Q: What does DFT (PBEsol) give for MgGeIn2Ga2O8 (space group Cm)?
A: The orientationally averaged effective hole mass (harmonic average) is 1.912 m_0.

Task: estimate the SevenNet-0 (machine-learned potential) result for Tl3AsS3 (space group #160) (-0.8% biaxial strain in the (0001) plane) (remark: doubtful: it relaxed to a cell whose proportions differ from the given one's by over 8%).
Answer: E_strained − E_unstrained 0.064 meV per atom and avg. in-plane stress (+ = tension) -0.039 GPa

Task: estimate the DFT-LDA result for FeRhCu (space group P4/nmm) (remark: doubtful: it includes the strain energy of another functional's geometry).
Answer: formation energy per atom 0.10 eV per atom

Q: What does DFT (PBEsol) give for Mn5WZr4 (space group #123)?
A: The v_t (polycrystal) is 2.651 km/s and the Debye temperature Θ_D from the average sound velocity is 359.6 K.

Q: What does hybrid DFT (HSE06) give for Ru3AgNi2Pt2 (space group #25)?
A: The calculated E_g is 0.00 eV.

Task: estimate the MS2 result for AuGeSb (space group #216) (+2% uniaxial strain along [110]).
Answer: electronic DOS in a window of about ±0.2 eV centered on the Fermi energy 0.259 states/eV per atom, average Fermi velocity 7.643 10⁵ m/s, E_strained − E_unstrained 1.231 meV per atom and uniaxial tensile stress (negative in compression) 1.056 GPa

Q: What does DFT (r2SCAN) give for AmOCl (space group P4/nmm) (+0.75% uniaxial strain along [110])?
A: The maximum site-projected spin moment is 6.009 μB.

Task: estimate the DFT (r2SCAN) result for SnHgSTe (space group #10).
Answer: electronic DOS in a window of about ±0.2 eV centered on the Fermi energy 0.249 states/eV per atom

Q: What does vdW-DF2 give for Mo4Ta2Ti (space group #12)?
A: The electronic DOS in a window of about ±0.2 eV centered on the Fermi energy is 0.740 states/eV per atom.

Task: estimate the PET-OMAD-S (machine-learned potential) result for Zn4RuLa (space group #216).
Answer: V/N 16.2 Å³ per atom

Task: estimate the MS2 result for CrLiRb2H6 (space group #164).
Answer: formation energy per atom -0.34 eV per atom

Q: What does hybrid DFT (HSE06) give for TiS (space group P63/mmc)?
A: The Debye temperature Θ_D from the average sound velocity is 605.5 K.

Q: What does hybrid DFT (HSE06) give for GaSrSiH (space group #156) (-2.4% biaxial strain in the (10-10) plane)?
A: The calculated E_g is 0.79 eV.

Q: What does DFT (PBEsol) give for AuAg7 (space group #12)?
A: The minimum optical phonon frequency ω_min at the Γ point (imaginary modes negative) is 56.22 1/cm.

Q: What does r2SCAN+rVV10 give for CSe2 (space group #136) (at 6 GPa) (remark: without LO-TO splitting)?
A: The highest phonon wavenumber at q = 0 (without LO–TO splitting) is 1303 1/cm.

Q: What does r2SCAN+D3(BJ) give for CO2 (space group #15) (at 1.5 GPa) (remark: doubtful)?
A: The unit cell dimension c is 4.849 Å and the relative volume change is -12.76 %.